Ca3Ge4Ir4 (space group I-43m)
functional: r2SCAN meta-GGA
magnetic moment: 0.00 μB/atom

TaCo3Ga2 (space group P-3m1)
functional: r2SCAN meta-GGA
magnetic moment: 0.34 μB/atom